According to hybrid DFT (HSE06), a Ga vacancy containing 2 extra H near the interface of an amorphous HfO$_{2}$ film on amorphous InGa$_{3}$Zn$_{2}$O$_{8}$ (3.0 Å from interface 1 on the amorphous InGa$_{3}$Zn$_{2}$O$_{8}$ side) (remark: one site in one model; includes a wider rearrangement of the stack; not checked against measurements) has a dissociation energy into 2 separate interstitial H atoms 4.9 Å into amorphous InGa$_{3}$Zn$_{2}$O$_{8}$ (positive if bound), Fermi level at the conduction band minimum of amorphous InGa$_{3}$Zn$_{2}$O$_{8}$ of 1.16 eV.